First-principles data

Calculations on LaCo2B2 (I4/mmm) (at 12 GPa) with PBEsol yield a mean density of states in a window of roughly ±0.2 eV centred on E$_F$ of 0.408 states/eV per atom, a direction-averaged Drude plasma frequency of 4.274 eV, an intraband plasma frequency ω$_p$ (E ∥ ab) of 3.696 eV, an unscreened plasma frequency along c of 5.241 eV, a directionally averaged resistivity–mean free path product of 12.30 10⁻¹⁶ Ω m² and a resistivity–mean free path product in the basal plane of 15.91 10⁻¹⁶ Ω m². Calculations on Sn2Nb2O7 (C2/m) with HSE06 yield a computed bandgap of 2.50 eV. As measured, Sn2Nb2O7 (pyrochlore, Fd-3m) has a band gap of 2.4 eV.